Computed values

formula; space group; method; result
MoSi; No. 221; r2SCAN; "lattice constant a 3.030 angstrom; ρ 7.406 g/cm³; avg. NN distance rNN 2.624 angstrom"
SrGaP; No. 156; PET-OMAD-S (machine-learned potential); cell volume per atom 24 Å³ per atom
MnB4; No. 58; HSE06; magnetization M 0.1 μB/atom
Sc2BiSbO8; No. 71; LDA; E_form -2.5 eV atom⁻¹